HSE06 ΔSCF on r2SCAN geometries run on amorphous phase of InGaZnO4 (270 K/ps quench), In atom (neighbours O at 2.05, 2.07, 2.17, 2.24 and 2.26 Å; nearest metal Ga at 3.11 Å; 2.27 Å from the defect) at an O vacancy (charge +2; the missing O was bonded to 3 In; nearest metals In at 2.3 Å, In at 2.5 Å, In at 2.7 Å, In at 3.2 Å and Ga at 3.5 Å) (remark: not checked against measurements; a learned potential made the glass; without the cell's charged background, about 0.2 eV higher per unit of positive charge) finished: core-level In 3d binding-energy shift (relative to its element's mean in the defect-free film) = 0.02 eV
PBEsol ΔSCF on r2SCAN geometries run on bixbyite indium sesquioxide, tellurium at the oxygen position (Te_O), charge 0, atom: In with 5 O at 2.05 to 2.57 Å and 1 Te at 2.52 Å, 2.5 Å from the defect (remark: such values missed their lab check, which had only other elements; less sure, as charge may have moved towards the hole) finished: core-level In 3d binding-energy shift (relative to the same site in the perfect crystal) = 0.19 eV, core-level In 3d binding-energy shift (relative to the mean over In's sites in the perfect crystal) = 0.20 eV
HSE06 ΔSCF on r2SCAN geometries run on amorphous In-Ga oxide (In:Ga = 1:1), nearest metal to an H on metal at interstitial H (charge -1) (remark: not checked against measurements; a learned potential made the glass; without the cell's charged background, about 0.2 eV higher per unit of positive charge; some sites include a lasting rearrangement of the glass; most sites probably have a lower form) finished: core-level In 3d binding-energy shift (relative to its element's mean in the defect-free film, lowest of 6 sites where that is In) = -0.84 eV, core-level In 3d binding-energy shift (relative to its element's mean in the defect-free film, highest of 6 sites where that is In) = 0.19 eV
r2SCAN ΔSCF run on amorphous mixed oxide of indium, gallium and zinc in the atomic proportions 2:1:1, In atom (neighbours O at 2.05, 2.13, 2.26, 2.28 and 2.40 Å; H at 1.83 Å; nearest metal Ga at 3.05 Å; 1.83 Å from the defect) at an O vacancy holding one H (charge +1; as H on metal; the missing O was bonded to 3 In and 1 Zn; nearest metals In at 1.9 Å, In at 2.2 Å, In at 2.3 Å, Ga at 3.5 Å and Zn at 3.5 Å) (remark: not checked against measurements; a learned potential made the glass; includes a lasting rearrangement of the glass; without the cell's charged background, about 0.2 eV higher per unit of positive charge) finished: core-level In 3d binding-energy shift (relative to its element's mean in the defect-free film) = 0.19 eV
HSE06 ΔSCF on r2SCAN geometries run on amorphous indium zinc oxide with an atomic In:Zn ratio of 2:1, In atom (neighbours O at 2.10, 2.10, 2.11, 2.14 and 2.23 Å; nearest metal In at 3.09 Å), quenched sample no. 2, free of defects (remark: not checked against measurements; a learned potential made the glass) finished: core-level In 3d binding-energy shift (relative to its element's mean in the defect-free film) = -0.12 eV
LAK ΔSCF on r2SCAN geometries run on amorphous mixed oxide of indium, gallium and zinc in the atomic proportions 4:1:1, In atom (neighbours O at 2.12, 2.14, 2.15 and 2.15 Å; H at 1.81 Å; nearest metal In at 3.17 Å; 1.81 Å from the defect) at interstitial H (charge -1; as H on metal; nearest metals In at 1.8 Å, In at 2.0 Å, In at 2.4 Å, In at 3.2 Å and In at 3.6 Å) (remark: not checked against measurements; a learned potential made the glass; the structure isn't a minimum in HSE06; usually not the lowest form at this charge; includes a lasting rearrangement of the glass; without the cell's charged background, about 0.2 eV higher per unit of positive charge) finished: core-level In 3d binding-energy shift (relative to its element's mean in the defect-free film) = 0.19 eV
r2SCAN ΔSCF run on amorphous In-Ga-Zn oxide (In:Ga:Zn = 3:1:1), In atom (neighbours O at 2.05, 2.12, 2.13, 2.15 and 2.35 Å; nearest metal In at 3.10 Å; 2.44 Å from the defect) at interstitial H (charge +1; as a hydroxyl; nearest metals In at 2.4 Å, In at 2.8 Å, Zn at 2.8 Å, In at 2.8 Å and In at 2.9 Å) (remark: not checked against measurements; a learned potential made the glass; without the cell's charged background, about 0.2 eV higher per unit of positive charge) finished: core-level In 3d binding-energy shift (relative to its element's mean in the defect-free film) = 0.27 eV
HSE06 ΔSCF on r2SCAN geometries run on amorphous mixed oxide of indium, gallium and zinc in the atomic proportions 2:2:1, In atom (neighbours O at 2.17, 2.19, 2.22, 2.24, 2.24 and 2.25 Å; nearest metal Ga at 2.93 Å; 2.3 Å from the defect) at interstitial H (charge +1; as a hydroxyl; nearest metals In at 2.3 Å, Ga at 2.6 Å, In at 2.6 Å, In at 2.7 Å and Ga at 2.9 Å) (remark: not checked against measurements; a learned potential made the glass; without the cell's charged background, about 0.2 eV higher per unit of positive charge) finished: core-level In 3d binding-energy shift (relative to its element's mean in the defect-free film) = 0.42 eV